Calculated properties

| Compound | Symmetry | Method | Calculated band-gap energy [eV] |
|---|---|---|---|
| monoclinic Hf₂ZrTaTi₈ | C2/m, #12 | r2SCAN | 0.00 |
| Pb4AsI5 | C2/m | HSE06 | 1.26 |